Computed values

Q: What does DFT-PBEsol give for the band of the O-H stretch of OH bonded to Hf (one mode per cell) at the reacting site after the step Hf-O-H* + AlMe3 → Hf-O-AlMe2* + CH4 (earlier: HfCl4 binds at O-H and loses Cl as HCl, then H2O replaces the grafted group's Cl with OH, releasing HCl (three times)) on α-cristobalite SiO2(101) with 4.9 single silanols per nm² (1.6 nm² cell) (remark: not checked against measurements; the product may have lower forms)?
A: The surface-normal component of the infrared intensity per cell is 37 km/mol.